Relaxed structures from a DFT study of Al(CH2CHCH2)(CH3)2 adsorbed on Al-terminated Ni2Al3(10-11)

They can include metastable forms and reference structures, such as a clean host or a free molecule. Learned potentials proposed many of the starting structures, and made any amorphous part.

A slab (Al61C5H11Ni30), relaxed in rev-vdW-DF2 with the first 50 atoms held:
107
Lattice="11.7163 0 0 -5.5533 10.3166 0 0 0 27.5" pbc="T T F"
Al 5.361 1.13 6
Al 1.908 3.193 6
Al -1.546 5.256 6
Al 6.716 7.32 6
Al 3.262 9.383 6
Al 2.685 0.572 6.108
Al 8.154 1.882 6.054
Al -0.769 2.635 6.108
Al 4.7 3.946 6.054
Al 7.493 4.698 6.108
Al 1.246 6.009 6.054
Al 4.039 6.762 6.108
Al -2.208 8.072 6.054
Al 0.585 8.825 6.108
Al 6.055 10.136 6.054
Ni 9.837 0.777 7.418
Ni 6.383 2.841 7.418
Ni 2.929 4.904 7.418
Ni -0.524 6.967 7.418
Ni -3.978 9.031 7.418
Ni 7.162 0.221 7.528
Ni 3.708 2.284 7.528
Ni 0.254 4.348 7.528
Ni -3.2 6.411 7.528
Ni 5.063 8.474 7.528
Al 2.598 0.427 8.839
Al -0.856 2.49 8.839
Al 7.407 4.553 8.839
Al 3.953 6.617 8.839
Al 0.499 8.68 8.839
Al 5.391 1.179 8.892
Al 8.184 1.932 8.946
Al 1.937 3.243 8.892
Al 4.73 3.995 8.946
Al -1.517 5.306 8.892
Al 1.276 6.059 8.946
Al 6.746 7.369 8.892
Al -2.178 8.122 8.946
Al 3.292 9.433 8.892
Al 6.085 10.185 8.946
Ni 7.074 0.074 10.257
Ni 3.62 2.138 10.257
Ni 0.166 4.201 10.257
Ni -3.287 6.264 10.257
Ni 4.975 8.328 10.257
Ni 0.945 1.582 10.366
Ni 9.207 3.645 10.366
Ni 5.753 5.708 10.366
Ni 2.299 7.771 10.366
Ni -1.155 9.835 10.366
Al 4.649 3.863 11.645
Al 1.199 5.926 11.634
Al -2.247 7.992 11.639
Al 2.615 0.452 11.711
Al 8.102 1.788 11.677
Al -0.856 2.491 11.697
Al 7.407 4.575 11.712
Al 6.813 7.429 11.692
Al 0.524 8.716 11.724
Al 3.315 9.497 11.736
Al 5.983 10.046 11.707
Al 5.416 1.232 11.754
Al 1.958 3.281 11.77
Al -1.496 5.339 11.774
Al 3.993 6.673 11.759
Ni 0.848 1.404 13.205
Ni 9.089 3.485 13.18
Ni 5.614 5.526 13.21
Ni 2.212 7.588 13.167
Ni -1.244 9.647 13.188
Ni 9.884 0.863 13.271
Ni 6.473 2.901 13.3
Ni 2.981 4.983 13.264
Ni -0.504 7.046 13.259
Ni -3.941 9.155 13.26
Al 6.621 7.38 14.311
Al 5.406 1.079 14.432
Al -0.729 2.714 14.427
Al 4.558 3.655 14.416
Al 7.518 4.829 14.444
Al 1.076 5.747 14.395
Al -2.421 7.803 14.404
Al 3.311 9.35 14.432
Al 2.751 0.629 14.473
Al 1.915 3.172 14.463
Al -1.58 5.248 14.486
Al 0.626 8.82 14.469
Al 8.106 1.719 14.589
Al 3.996 6.722 14.638
Al 5.972 10.027 14.678
H 8.587 2.707 16.468
C 3.873 7.501 16.527
Al 1.965 10.153 16.524
C 3.878 9.047 16.637
C 5.269 9.721 16.566
C 8.108 1.808 16.911
H 2.908 7.119 16.913
H 10.767 0.406 17.031
H 4.665 7.082 17.178
H 5.989 9.136 17.171
H 7.21 2.19 17.423
H 8.853 1.501 17.67
H 3.488 9.271 17.662
H 0.712 8.549 18.131
C 0.876 9.638 18.091
H -0.116 10.114 18.051
H 1.358 9.94 19.037

A slab (Al61C5H11Ni30), relaxed in rev-vdW-DF2 with the first 50 atoms held:
107
Lattice="11.7163 0 0 -5.5533 10.3166 0 0 0 27.5" pbc="T T F"
Al 5.361 1.13 6
Al 1.908 3.193 6
Al -1.546 5.256 6
Al 6.716 7.32 6
Al 3.262 9.383 6
Al 2.685 0.572 6.108
Al 8.154 1.882 6.054
Al -0.769 2.635 6.108
Al 4.7 3.946 6.054
Al 7.493 4.698 6.108
Al 1.246 6.009 6.054
Al 4.039 6.762 6.108
Al -2.208 8.072 6.054
Al 0.585 8.825 6.108
Al 6.055 10.136 6.054
Ni 9.837 0.777 7.418
Ni 6.383 2.841 7.418
Ni 2.929 4.904 7.418
Ni -0.524 6.967 7.418
Ni -3.978 9.031 7.418
Ni 7.162 0.221 7.528
Ni 3.708 2.284 7.528
Ni 0.254 4.348 7.528
Ni -3.2 6.411 7.528
Ni 5.063 8.474 7.528
Al 2.598 0.427 8.839
Al -0.856 2.49 8.839
Al 7.407 4.553 8.839
Al 3.953 6.617 8.839
Al 0.499 8.68 8.839
Al 5.391 1.179 8.892
Al 8.184 1.932 8.946
Al 1.937 3.243 8.892
Al 4.73 3.995 8.946
Al -1.517 5.306 8.892
Al 1.276 6.059 8.946
Al 6.746 7.369 8.892
Al -2.178 8.122 8.946
Al 3.292 9.433 8.892
Al 6.085 10.185 8.946
Ni 7.074 0.074 10.257
Ni 3.62 2.138 10.257
Ni 0.166 4.201 10.257
Ni -3.287 6.264 10.257
Ni 4.975 8.328 10.257
Ni 0.945 1.582 10.366
Ni 9.207 3.645 10.366
Ni 5.753 5.708 10.366
Ni 2.299 7.771 10.366
Ni -1.155 9.835 10.366
Al 4.643 3.879 11.644
Al 6.022 10.054 11.644
Al 2.604 0.432 11.704
Al 5.411 1.236 11.742
Al 8.1 1.791 11.651
Al -0.832 2.52 11.718
Al 7.422 4.589 11.718
Al -1.48 5.367 11.698
Al 1.179 5.911 11.716
Al 3.955 6.624 11.705
Al -2.262 7.967 11.715
Al 0.518 8.712 11.722
Al 3.332 9.477 11.742
Al 1.974 3.283 11.775
Al 6.763 7.421 11.775
Ni 9.1 3.467 13.146
Ni 0.82 1.407 13.21
Ni 5.658 5.516 13.21
Ni -0.474 7.051 13.204
Ni 2.196 7.619 13.188
Ni -1.241 9.671 13.188
Ni 9.898 0.855 13.262
Ni 6.423 2.931 13.262
Ni 2.932 5.044 13.33
Ni -3.857 9.099 13.33
Al -1.542 5.263 14.338
Al 2.75 0.734 14.419
Al 5.403 1.098 14.412
Al 4.474 3.643 14.394
Al 4.151 6.896 14.42
Al 3.213 9.405 14.414
Al 5.895 9.794 14.394
Al 8.04 1.691 14.46
Al -0.785 2.688 14.496
Al 1.772 3.288 14.463
Al 7.547 4.711 14.496
Al 6.862 7.246 14.463
Al 0.545 8.759 14.578
Al 1.128 5.993 14.76
Al -2.167 7.96 14.759
C 0.906 6.794 16.623
C -1.359 8.148 16.622
C 0.19 8.169 16.674
Al 1.344 10.104 16.705
H 1.91 6.896 17.073
H -1.746 9.083 17.067
H 4.708 1.223 17.27
H 0.347 6.081 17.259
H -1.725 7.321 17.261
H 3.655 8.878 17.278
H 9.223 0.277 17.732
C 5.726 1.081 17.664
H 6.203 2.074 17.705
H 0.443 8.593 17.681
C 3.033 9.695 17.675
H 5.628 0.719 18.704
H 2.753 9.422 18.709

A slab (Al61C5H11Ni30), relaxed in rev-vdW-DF2 with the first 50 atoms held:
107
Lattice="11.7163 0 0 -5.5533 10.3166 0 0 0 27.5" pbc="T T F"
Al 5.361 1.13 6
Al 1.908 3.193 6
Al -1.546 5.256 6
Al 6.716 7.32 6
Al 3.262 9.383 6
Al 2.685 0.572 6.108
Al 8.154 1.882 6.054
Al -0.769 2.635 6.108
Al 4.7 3.946 6.054
Al 7.493 4.698 6.108
Al 1.246 6.009 6.054
Al 4.039 6.762 6.108
Al -2.208 8.072 6.054
Al 0.585 8.825 6.108
Al 6.055 10.136 6.054
Ni 9.837 0.777 7.418
Ni 6.383 2.841 7.418
Ni 2.929 4.904 7.418
Ni -0.524 6.967 7.418
Ni -3.978 9.031 7.418
Ni 7.162 0.221 7.528
Ni 3.708 2.284 7.528
Ni 0.254 4.348 7.528
Ni -3.2 6.411 7.528
Ni 5.063 8.474 7.528
Al 2.598 0.427 8.839
Al -0.856 2.49 8.839
Al 7.407 4.553 8.839
Al 3.953 6.617 8.839
Al 0.499 8.68 8.839
Al 5.391 1.179 8.892
Al 8.184 1.932 8.946
Al 1.937 3.243 8.892
Al 4.73 3.995 8.946
Al -1.517 5.306 8.892
Al 1.276 6.059 8.946
Al 6.746 7.369 8.892
Al -2.178 8.122 8.946
Al 3.292 9.433 8.892
Al 6.085 10.185 8.946
Ni 7.074 0.074 10.257
Ni 3.62 2.138 10.257
Ni 0.166 4.201 10.257
Ni -3.287 6.264 10.257
Ni 4.975 8.328 10.257
Ni 0.945 1.582 10.366
Ni 9.207 3.645 10.366
Ni 5.753 5.708 10.366
Ni 2.299 7.771 10.366
Ni -1.155 9.835 10.366
Al 4.64 3.887 11.64
Al -2.228 7.991 11.644
Al 6.024 10.044 11.646
Al 2.623 0.43 11.714
Al 8.091 1.81 11.65
Al -0.833 2.528 11.716
Al 1.973 3.279 11.748
Al 7.404 4.576 11.705
Al 1.18 5.906 11.688
Al 3.986 6.662 11.749
Al 3.34 9.503 11.679
Al 5.397 1.244 11.762
Al -1.503 5.356 11.751
Al 6.792 7.407 11.766
Al 0.529 8.75 11.784
Ni 2.195 7.598 13.125
Ni 9.895 0.868 13.227
Ni 0.846 1.398 13.186
Ni 9.099 3.465 13.196
Ni 2.952 4.98 13.24
Ni -0.456 7.029 13.239
Ni 6.436 2.945 13.264
Ni 5.603 5.532 13.277
Ni -3.928 9.114 13.273
Ni -1.249 9.617 13.286
Al 3.203 9.395 14.292
Al 2.769 0.699 14.442
Al 5.458 1.046 14.446
Al 8.023 1.647 14.443
Al 1.819 3.227 14.435
Al 4.473 3.587 14.377
Al 7.578 4.834 14.429
Al -1.456 5.201 14.429
Al -2.403 7.709 14.384
Al 5.9 9.92 14.438
Al -0.755 2.651 14.495
Al 6.609 7.351 14.459
Al 3.892 6.718 14.629
Al 1.174 5.875 14.655
Al 0.584 8.698 14.738
C 1.659 6.612 16.506
C 0.953 7.978 16.618
C 3.186 6.624 16.718
Al 4.838 8.145 16.69
H 3.562 5.595 16.874
H -0.041 7.838 17.079
H 1.238 5.902 17.244
H 3.279 10.254 17.151
H 1.497 8.695 17.258
H 6.396 6.129 17.409
H 10.528 0.267 17.549
C 4.192 9.807 17.573
H 3.379 7.107 17.71
C 6.235 7.171 17.724
H 7.213 7.678 17.703
H 3.994 9.576 18.636
H 5.899 7.154 18.777

A slab (Al61C5H11Ni30), relaxed in rev-vdW-DF2 with the first 50 atoms held:
107
Lattice="11.7163 0 0 -5.5533 10.3166 0 0 0 27.5" pbc="T T F"
Al 5.361 1.13 6
Al 1.908 3.193 6
Al -1.546 5.256 6
Al 6.716 7.32 6
Al 3.262 9.383 6
Al 2.685 0.572 6.108
Al 8.154 1.882 6.054
Al -0.769 2.635 6.108
Al 4.7 3.946 6.054
Al 7.493 4.698 6.108
Al 1.246 6.009 6.054
Al 4.039 6.762 6.108
Al -2.208 8.072 6.054
Al 0.585 8.825 6.108
Al 6.055 10.136 6.054
Ni 9.837 0.777 7.418
Ni 6.383 2.841 7.418
Ni 2.929 4.904 7.418
Ni -0.524 6.967 7.418
Ni -3.978 9.031 7.418
Ni 7.162 0.221 7.528
Ni 3.708 2.284 7.528
Ni 0.254 4.348 7.528
Ni -3.2 6.411 7.528
Ni 5.063 8.474 7.528
Al 2.598 0.427 8.839
Al -0.856 2.49 8.839
Al 7.407 4.553 8.839
Al 3.953 6.617 8.839
Al 0.499 8.68 8.839
Al 5.391 1.179 8.892
Al 8.184 1.932 8.946
Al 1.937 3.243 8.892
Al 4.73 3.995 8.946
Al -1.517 5.306 8.892
Al 1.276 6.059 8.946
Al 6.746 7.369 8.892
Al -2.178 8.122 8.946
Al 3.292 9.433 8.892
Al 6.085 10.185 8.946
Ni 7.074 0.074 10.257
Ni 3.62 2.138 10.257
Ni 0.166 4.201 10.257
Ni -3.287 6.264 10.257
Ni 4.975 8.328 10.257
Ni 0.945 1.582 10.366
Ni 9.207 3.645 10.366
Ni 5.753 5.708 10.366
Ni 2.299 7.771 10.366
Ni -1.155 9.835 10.366
Al 8.139 1.794 11.635
Al 4.65 3.869 11.633
Al 1.203 5.919 11.639
Al -2.271 8.021 11.63
Al 5.443 1.234 11.726
Al 7.427 4.57 11.7
Al -1.499 5.374 11.733
Al 3.977 6.655 11.725
Al 0.503 8.706 11.704
Al 3.311 9.48 11.74
Al 5.997 10.035 11.711
Al 2.617 0.483 11.771
Al -0.812 2.542 11.788
Al 1.961 3.273 11.785
Al 6.782 7.41 11.757
Ni 9.912 0.822 13.248
Ni 0.825 1.388 13.231
Ni 6.46 2.937 13.243
Ni 9.103 3.452 13.213
Ni 2.991 4.986 13.228
Ni 5.648 5.521 13.188
Ni -0.471 7.066 13.242
Ni 2.18 7.574 13.187
Ni -1.287 9.655 13.235
Ni -3.965 9.137 13.287
Al -2.44 7.711 14.343
Al 5.359 1.136 14.383
Al 8.004 1.561 14.389
Al 4.535 3.666 14.407
Al 7.567 4.83 14.434
Al -1.494 5.209 14.399
Al 1.099 5.725 14.424
Al 6.59 7.38 14.431
Al 0.651 8.915 14.44
Al 3.34 9.312 14.4
Al 1.883 3.169 14.459
Al 4.029 6.752 14.508
Al 2.69 0.542 14.67
Al -0.849 2.567 14.698
Al 5.993 10.059 14.781
H -2.772 9.334 16.51
C -0.928 2.466 16.712
C 11.491 0.049 16.791
C 3.002 0.061 16.794
Al 1.993 2.009 16.9
H 4.083 0.151 16.973
H 9.745 2.158 16.961
H 4.887 10.105 17.05
H -0.794 3.477 17.138
C 0.085 1.469 17.271
H -5.154 9.605 17.292
H 2.506 0.12 17.786
H 4.205 2.966 17.865
C 3.147 2.982 18.176
H 2.848 4.039 18.262
H 0.061 1.497 18.388
H 3.092 2.54 19.185

A slab (Al61C5H11Ni30), relaxed in rev-vdW-DF2 with the first 50 atoms held:
107
Lattice="11.7163 0 0 -5.5533 10.3166 0 0 0 27.5" pbc="T T F"
Al 5.361 1.13 6
Al 1.908 3.193 6
Al -1.546 5.256 6
Al 6.716 7.32 6
Al 3.262 9.383 6
Al 2.685 0.572 6.108
Al 8.154 1.882 6.054
Al -0.769 2.635 6.108
Al 4.7 3.946 6.054
Al 7.493 4.698 6.108
Al 1.246 6.009 6.054
Al 4.039 6.762 6.108
Al -2.208 8.072 6.054
Al 0.585 8.825 6.108
Al 6.055 10.136 6.054
Ni 9.837 0.777 7.418
Ni 6.383 2.841 7.418
Ni 2.929 4.904 7.418
Ni -0.524 6.967 7.418
Ni -3.978 9.031 7.418
Ni 7.162 0.221 7.528
Ni 3.708 2.284 7.528
Ni 0.254 4.348 7.528
Ni -3.2 6.411 7.528
Ni 5.063 8.474 7.528
Al 2.598 0.427 8.839
Al -0.856 2.49 8.839
Al 7.407 4.553 8.839
Al 3.953 6.617 8.839
Al 0.499 8.68 8.839
Al 5.391 1.179 8.892
Al 8.184 1.932 8.946
Al 1.937 3.243 8.892
Al 4.73 3.995 8.946
Al -1.517 5.306 8.892
Al 1.276 6.059 8.946
Al 6.746 7.369 8.892
Al -2.178 8.122 8.946
Al 3.292 9.433 8.892
Al 6.085 10.185 8.946
Ni 7.074 0.074 10.257
Ni 3.62 2.138 10.257
Ni 0.166 4.201 10.257
Ni -3.287 6.264 10.257
Ni 4.975 8.328 10.257
Ni 0.945 1.582 10.366
Ni 9.207 3.645 10.366
Ni 5.753 5.708 10.366
Ni 2.299 7.771 10.366
Ni -1.155 9.835 10.366
Al 8.089 1.815 11.629
Al 4.648 3.857 11.607
Al 1.221 5.928 11.638
Al 5.999 10.071 11.642
Al 2.601 0.432 11.714
Al -0.851 2.531 11.708
Al -1.45 5.351 11.726
Al 6.781 7.459 11.708
Al -2.253 7.981 11.684
Al 0.528 8.694 11.712
Al 3.299 9.495 11.746
Al 5.405 1.206 11.771
Al 1.959 3.273 11.776
Al 7.45 4.613 11.77
Al 3.985 6.675 11.768
Ni 5.639 5.496 13.132
Ni 9.888 0.883 13.216
Ni 0.814 1.412 13.195
Ni 6.417 2.885 13.229
Ni 9.044 3.457 13.247
Ni 2.954 4.978 13.25
Ni -0.47 7.071 13.245
Ni -1.248 9.644 13.203
Ni 2.228 7.543 13.265
Ni -3.898 9.111 13.374
Al 4.498 3.621 14.341
Al 2.747 0.701 14.431
Al 7.982 1.543 14.388
Al -1.73 5.33 14.361
Al 1.006 5.694 14.395
Al 6.786 7.156 14.351
Al 3.327 9.315 14.42
Al 5.86 9.854 14.377
Al 5.367 1.09 14.479
Al -0.757 2.761 14.45
Al 1.858 3.188 14.482
Al 0.68 8.891 14.45
Al -2.259 7.889 14.586
Al 7.341 4.552 14.69
Al 4.081 6.623 14.667
Al -4.222 8.559 16.34
C 7.057 5.285 16.569
C 4.859 6.687 16.553
C 6.41 6.695 16.62
H -1.322 7.887 16.557
H 8.053 5.318 17.046
H 4.469 7.605 17.026
C -2.294 8.217 16.974
H 6.444 4.591 17.177
H 4.482 5.839 17.159
H 1.036 0.604 17.406
H 5.637 10.068 17.442
H -2.065 9.171 17.479
C -4.992 9.935 17.542
H 6.666 7.102 17.635
H -2.511 7.447 17.738
H -4.795 9.615 18.581
